Simulation summary

r2SCAN, with a core hole predicts that Sr8Mo8O23 [I4/mmm, tetragonal] (element: Mo) has a mean Mo 3d5/2 core-level binding energy from core-hole calculations of 228.89 eV and a maximum Mo 3d5/2 BE difference between sites of 0.81 eV.